First-principles data

HSE06 predicts that oxygen vacancy (V_O) close to the interface between amorphous Al2O3 and amorphous SiO2 (d_int = 2.1 Å (in a-Al2O3, from interface #1)) (remark: one site in one model; shallow levels aren't counted; a lower structure may be missing) has a stable charge with the Fermi level at the VBM of amorphous Al2O3 of 2 e and a stable charge with the Fermi level at the CBM of amorphous Al2O3 of 0.00 e.
PBE0-D3(BJ)//ωB97X-D3(BJ) gives the gas-phase DEA reaction AsOF3 + e⁻ → AsOF2 + F⁻ (remark: not checked against measurements) a thermochemical threshold energy at 0 K of 0.92 eV.
PBEsol predicts that the band of the Si-O stretch of OH bonded to Si (mixed with the motion of the slab's own bonds; one mode per cell) at the reacting site after the step O-HfCl3* + NH3 → O-HfCl2(NH2)* + HCl (earlier: HfCl4 binds at O-H and loses Cl as HCl) on (101) surface of α-cristobalite SiO2 with 4.9 Q³ silanols/nm² (1.6 nm² supercell) (remark: not checked against measurements; the product may have lower forms) has an infrared intensity (per cell, field normal to the surface) of 33 km/mol.
RPBE//rev-vdW-DF2 predicts that the reaction CH3CH(CH3)CH3* → CH3C(CH3)CH3* + H* on N/Ti-terminated TiN(100) (remark: not checked against measurements) has a reaction energy (each species adsorbed separately) of 1.42 eV.
r²SCAN + Landauer transport predicts that the bcc Mo(110) / one sheet of graphene / bcc W(110) junction (stack given bottom to top, 8:11:8 coincidence cells, strain up to 2.3%, sequential in-plane rotations 11° then 11° of the close-packed rows relative to the layer below, sheet referenced to its zigzag rows) (remark: this method missed its lab check on sharp joins of pure metals; an idealized interface; a layer is distorted or partly rebuilt) has a specific resistance of 2.20 fΩ m², a mean electron reflection probability (incident from the lower Mo) of 73.2 %, a mean electron reflection probability (incident from the upper W) of 62.5 % and a Landauer conductance per area of 0.3080 ×10¹⁵ S/m².
transition-state theory on optB88-vdW//r²SCAN+rVV10 gives the reaction MoOCl4 → MoOCl3* + Cl* at a full inhibitor layer of pyridine (bound by pyridine → C5H4N* + ½ H2; 4.6 per nm²) on Mo (110), bare (surface cell area 1.54 nm², p = 10 Pa) (remark: not checked against measurements; a higher saddle may lie on the way; each molecule is taken to wait as the bound ion; from a constrained structure, not a true saddle; the adsorbed precursor is ionized, so this holds only at about one per cell; the product can fall back, so it assumes a further step that takes 1 s; the top may be a constrained point on the way into the layer; with estimated vibrations) a log10 of the net rate per site in s⁻¹, ignoring competing reactions (250 °C) of -10.4, a log10 of the net rate per site in s⁻¹, ignoring competing reactions (400 °C) of -5.4 and a log10 of the net rate per site in s⁻¹, ignoring competing reactions (550 °C) of -3.7.
ωB97M-V//ωB97X-D3(BJ) gives the gas-phase ion-pair formation e⁻ + MoO2Cl(NEtMe) → MoO2Cl⁻ + NEtMe⁺ (rearranged) + e⁻ (remark: not checked against measurements; a ground state's spin is unsure) a thermochemical threshold energy at 0 K of 6.16 eV.
HSE06+D3(BJ) gives an S vacancy near the h-BN/monolayer MoS2 interface (1.5 Å deep in single-layer MoS2 (interface 2), Mo-coordinated site, CN = 3) (remark: one site in one model; a broken-symmetry spin state) a net spin moment (charge state -1) of 1 μB, a shortest distance across the vacancy, Mo-Mo (charge state -1) of 3.10 Å and a largest Hirshfeld spin of one atom, on Mo (charge state -1) of 0.64 μB.
r²SCAN on HSE06 geometries predicts that the point defect Ti_i in alpha-gallium nitride (charge +1, spin 3/2, about C3v symmetry, nucleus: Ga with 4 N at 1.92 to 2.04 Å and 1 Ti at 2.56 Å, 2.56 Å from the atom with the most spin, mean of 3 alike) (remark: the ground state is unsure) has a quadrupole coupling eQVzz/h of ⁶⁹Ga of 23.4 MHz and a net spin on the atom (in its Voronoi cell) of 0.056 electrons.
r²SCAN predicts that an isolated [111] nanowire with a diameter of 1.97 nm, made of niobium (Im-3m) (temperature 300 K, axial current flow, 48 atoms in the 1D unit cell) (remark: not checked against measurements; the k-mesh may miscount a channel) has a ballistic conductance of 33.6 G₀, a ballistic conductance per cross-sectional area of 0.853 ×10¹⁵ S/m², a ratio to the bulk's ballistic conductance per area of 0.461 and a ratio to the bulk's conductivity (at the same constant relaxation time) of 0.266.
r²SCAN predicts that the point defect Sc_Nb in B-niobium pentoxide (C2/c) has a distance from the Sc atom to its nearest neighbour, O (charge 0) of 1.96 Å and a displacement of the Sc atom from the lattice site (charge 0) of 0.19 Å.
r²SCAN+rVV10 predicts that the reaction O-H* + HfCl4 → O-HfCl3* + HCl at a full inhibitor layer of trimethoxy(phenyl)silane (bound by SiPh(OMe)3 + H* → SiC8H11O2* + CH4O; 2.5 per nm²), less one molecule per cell, on amorphous HfO2 with 6.7 OH/nm² (1.19 nm² surface unit cell) (remark: not checked against measurements; one patch of a glass that a learned potential made; the reference layer relaxed to a lower form) has a transition-state energy (relative to the separated reactants) of -0.79 eV, an activation barrier (from the adsorbed state) of 1.72 eV, a shift of the transition-state energy by the inhibitor (inhibited less uninhibited surface, each at its best site) of 0.85 eV, a reaction energy (from the separated reactants to the adsorbed products) of -1.85 eV and a reaction energy (from the separated reactants to the separated products) of -1.37 eV.